Simulation summary

When an O atom (neighbours Ga at 1.85 Å (which has 4 O), Zn at 1.98 Å (4 O), Zn at 2.00 Å (4 O), Zn at 2.29 Å (4 O); 2.15 Å from the defect) at an O vacancy (charge +2; the missing O was bonded to 1 Ga and 2 Zn; nearest metals Zn at 1.9 Å, Zn at 2.0 Å, Ga at 2.2 Å, Zn at 3.3 Å and Ga at 3.5 Å) in low-density a-InGaZnO$_{4}$ (ρ = 5.24 g/cm³) (1 eV broadening, energy scale calibrated to ZnO's measured peak) is calculated with LAK with a full core hole on r2SCAN geometries (remark: not checked against measurements; a learned potential made the glass), the O K-edge XAS peak cross-section (1st of 2 peaks) is 1.21 Mb and the X-ray absorption cross-section σ at the 2nd of 2 O K-edge peaks is 0.47 Mb.

We ran r2SCAN with half a core hole on an O atom (neighbours In at 2.16 Å (which has 5 O), In at 2.20 Å (5 O), In at 2.22 Å (5 O), In at 2.28 Å (6 O); 2.6 Å from the defect) at an O vacancy (charge +2; the missing O was bonded to 3 In; nearest metals In at 2.2 Å, In at 2.6 Å, In at 2.7 Å, In at 3.4 Å and In at 3.7 Å) in amorphous In2O3 (1 eV broadening, energy scale calibrated to ZnO's measured peak) (remark: not checked against measurements; a learned potential made the glass; includes a lasting rearrangement of the glass) and found that its O K-edge XAS peak cross-section (1st of 3 peaks) is 1.35 Mb, its X-ray absorption cross-section σ at the 2nd of 3 O K-edge peaks is 0.66 Mb and its O K-edge XANES peak cross-section (peak 3 of 3) is 0.78 Mb.

When an O atom (neighbours Ga at 1.88 Å (which has 4 O), In at 2.06 Å (5 O), In at 2.19 Å (6 O)) in amorphous indium gallium zinc oxide with an atomic ratio of In:Ga:Zn = 1:1:2 (defect-free, quenched sample 2, 1 eV broadening, energy scale calibrated to ZnO's measured peak) is calculated with r2SCAN with a full core hole (remark: not checked against measurements; a learned potential made the glass), the O K-edge XAS peak cross-section (1st of 2 peaks) is 1.15 Mb and the X-ray absorption cross-section σ at the 2nd of 2 O K-edge peaks is 0.82 Mb.

When an O atom (neighbours Ga at 1.81 Å (which has 4 O), Ga at 1.89 Å (5 O), In at 2.16 Å (6 O)) in a-InGaO (In:Ga = 1:1) (defect-free, quenched sample 3, 1 eV broadening, energy scale calibrated to ZnO's measured peak) is calculated with r2SCAN with a full core hole (remark: not checked against measurements; a learned potential made the glass), the O K-edge XAS peak cross-section (1st of 2 peaks) is 1.20 Mb and the X-ray absorption cross-section σ at the 2nd of 2 O K-edge peaks is 0.83 Mb.

When an O atom (neighbours Zn at 2.00 Å (which has 4 O), Zn at 2.02 Å (4 O), Zn at 2.09 Å (4 O), In at 2.20 Å (6 O); 3.44 Å from the defect) at an O vacancy (charge 0; the missing O was bonded to 1 In and 3 Zn; nearest metals In at 1.7 Å, Zn at 1.7 Å, Zn at 1.7 Å, Zn at 2.6 Å and Zn at 3.3 Å) in amorphous In-Zn oxide (In:Zn = 1:1) (1 eV broadening, energy scale calibrated to ZnO's measured peak) is calculated with r2SCAN with half a core hole (remark: not checked against measurements; a learned potential made the glass), the O K-edge XAS peak cross-section (1st of 4 peaks) is 0.98 Mb, the X-ray absorption cross-section σ at the 2nd of 4 O K-edge peaks is 0.85 Mb, the O K-edge XANES peak cross-section (peak 3 of 4) is 0.91 Mb and the O K-edge absorption cross section at the 4th of 4 peaks is 0.89 Mb.

When an O atom (neighbours In at 2.03 Å (which has 6 O), In at 2.08 Å (6 O), Zn at 2.11 Å (5 O), In at 2.27 Å (6 O)) in amorphous In-Ga-Zn oxide (In:Ga:Zn = 5:1:3) (defect-free, quenched sample 2, 1 eV broadening, energy scale calibrated to ZnO's measured peak) is calculated with r2SCAN with half a core hole (remark: not checked against measurements; a learned potential made the glass), the O K-edge XAS peak cross-section (1st of 3 peaks) is 1.13 Mb, the X-ray absorption cross-section σ at the 2nd of 3 O K-edge peaks is 0.80 Mb and the O K-edge XANES peak cross-section (peak 3 of 3) is 0.81 Mb.

When an O atom (of a hydroxyl; neighbours Ga at 1.85 Å (which has 4 O), In at 2.11 Å (6 O); H at 1.003 Å; 1.0 Å from the defect) at interstitial H (charge +1; as a hydroxyl; nearest metals Ga at 2.5 Å, Ga at 2.5 Å, In at 2.6 Å, Ga at 2.9 Å and Ga at 3.3 Å) in amorphous In-Ga-Zn oxide (In:Ga:Zn = 1:2:1) (1 eV broadening, energy scale calibrated to ZnO's measured peak) is calculated with r2SCAN with half a core hole (remark: not checked against measurements; a learned potential made the glass), the O K-edge XAS peak cross-section (1st of 2 peaks) is 0.64 Mb and the X-ray absorption cross-section σ at the 2nd of 2 O K-edge peaks is 1.73 Mb.

We ran r2SCAN with half a core hole on an O atom (neighbours In at 2.01 Å (which has 4 O), In at 2.09 Å (5 O), In at 2.12 Å (5 O)) in amorphous indium gallium zinc oxide with an atomic ratio of In:Ga:Zn = 2:1:1 (defect-free, quenched sample 1, 1 eV broadening, energy scale calibrated to ZnO's measured peak) (remark: not checked against measurements; a learned potential made the glass) and found that its O K-edge XAS peak cross-section (1st of 3 peaks) is 0.86 Mb, its X-ray absorption cross-section σ at the 2nd of 3 O K-edge peaks is 0.75 Mb and its O K-edge XANES peak cross-section (peak 3 of 3) is 0.98 Mb.

We ran r2SCAN with a full core hole on an O atom (neighbours Ga at 1.85 Å (which has 4 O), Ga at 1.87 Å (4 O), Zn at 2.02 Å (4 O)) in amorphous indium gallium zinc oxide with an atomic ratio of In:Ga:Zn = 1:3:2 (defect-free, quenched sample 1, rearranged to a lower form, 1 eV broadening, energy scale calibrated to ZnO's measured peak) (remark: not checked against measurements; a learned potential made the glass) and found that its O K-edge XAS peak cross-section (1st of 2 peaks) is 1.50 Mb and its X-ray absorption cross-section σ at the 2nd of 2 O K-edge peaks is 0.41 Mb.

When an O atom (neighbours Zn at 2.04 Å (which has 5 O), In at 2.08 Å (5 O), In at 2.09 Å (6 O)) in amorphous indium gallium zinc oxide with an atomic ratio of In:Ga:Zn = 10:1:1 (defect-free, quenched sample 3, rearranged to a lower form, 1 eV broadening, energy scale calibrated to ZnO's measured peak) is calculated with r2SCAN with half a core hole (remark: not checked against measurements; a learned potential made the glass), the O K-edge XAS peak cross-section (1st of 4 peaks) is 0.69 Mb, the X-ray absorption cross-section σ at the 2nd of 4 O K-edge peaks is 0.92 Mb, the O K-edge XANES peak cross-section (peak 3 of 4) is 0.89 Mb and the O K-edge absorption cross section at the 4th of 4 peaks is 0.76 Mb.

When an O atom (neighbours Ga at 1.92 Å (which has 5 O), Ga at 1.95 Å (5 O), In at 2.11 Å (5 O)) in a-InGaO (In:Ga = 3:1) (defect-free, quenched sample 1, 1 eV broadening, energy scale calibrated to ZnO's measured peak) is calculated with r2SCAN with half a core hole (remark: not checked against measurements; a learned potential made the glass), the O K-edge XAS peak cross-section (1st of 3 peaks) is 1.06 Mb, the X-ray absorption cross-section σ at the 2nd of 3 O K-edge peaks is 0.63 Mb and the O K-edge XANES peak cross-section (peak 3 of 3) is 0.87 Mb.

When an O atom (neighbours Zn at 1.97 Å (which has 4 O), Zn at 2.06 Å (4 O), In at 2.13 Å (6 O), In at 2.14 Å (6 O)) in amorphous indium gallium zinc oxide with an atomic ratio of In:Ga:Zn = 4:1:1 (defect-free, quenched sample 3, 1 eV broadening, energy scale calibrated to ZnO's measured peak) is calculated with LAK with a full core hole on r2SCAN geometries (remark: not checked against measurements; a learned potential made the glass), the O K-edge XAS peak cross-section (1st of 4 peaks) is 0.87 Mb, the X-ray absorption cross-section σ at the 2nd of 4 O K-edge peaks is 0.85 Mb, the O K-edge XANES peak cross-section (peak 3 of 4) is 0.69 Mb and the O K-edge absorption cross section at the 4th of 4 peaks is 0.35 Mb.

We ran r2SCAN with a full core hole on an O atom (neighbours In at 2.08 Å (which has 5 O), In at 2.11 Å (6 O), In at 2.15 Å (5 O)) in amorphous indium gallium zinc oxide with an atomic ratio of In:Ga:Zn = 4:2:3 (defect-free, quenched sample 2, 1 eV broadening, energy scale calibrated to ZnO's measured peak) (remark: not checked against measurements; a learned potential made the glass) and found that its O K-edge XAS peak cross-section (1st of 4 peaks) is 1.13 Mb, its X-ray absorption cross-section σ at the 2nd of 4 O K-edge peaks is 0.59 Mb, its O K-edge XANES peak cross-section (peak 3 of 4) is 0.69 Mb and its O K-edge absorption cross section at the 4th of 4 peaks is 0.45 Mb.

We ran LAK with a full core hole on r2SCAN geometries on an O atom (neighbours Zn at 1.90 Å (which has 4 O), Zn at 2.04 Å (5 O), In at 2.09 Å (5 O), Zn at 2.22 Å (5 O)) in a-InZnO (In:Zn = 1:3) (defect-free, quenched sample 2, 1 eV broadening, energy scale calibrated to ZnO's measured peak) (remark: not checked against measurements; a learned potential made the glass) and found that its O K-edge XAS peak cross-section (1st of 2 peaks) is 1.06 Mb and its X-ray absorption cross-section σ at the 2nd of 2 O K-edge peaks is 0.72 Mb.

We ran r2SCAN with a full core hole on an O atom (neighbours Zn at 1.96 Å (which has 4 O), Zn at 1.99 Å (5 O), Zn at 2.07 Å (4 O), In at 2.18 Å (5 O)) in amorphous In-Ga-Zn oxide (In:Ga:Zn = 5:1:6) (defect-free, quenched sample 4, 1 eV broadening, energy scale calibrated to ZnO's measured peak) (remark: not checked against measurements; a learned potential made the glass) and found that its O K-edge XAS peak cross-section (1st of 4 peaks) is 0.92 Mb, its X-ray absorption cross-section σ at the 2nd of 4 O K-edge peaks is 1.03 Mb, its O K-edge XANES peak cross-section (peak 3 of 4) is 0.51 Mb and its O K-edge absorption cross section at the 4th of 4 peaks is 0.53 Mb.

When an O atom (neighbours Ga at 1.84 Å (which has 4 O), Ga at 1.90 Å (5 O), Ga at 1.91 Å (5 O)) in glassy Ga$_{2}$O$_{3}$ (defect-free, quenched sample 1, 1 eV broadening, energy scale calibrated to ZnO's measured peak) is calculated with r2SCAN with half a core hole (remark: not checked against measurements; a learned potential made the glass), the O K-edge XAS peak cross-section (1st of 3 peaks) is 1.14 Mb, the X-ray absorption cross-section σ at the 2nd of 3 O K-edge peaks is 1.37 Mb and the O K-edge XANES peak cross-section (peak 3 of 3) is 0.89 Mb.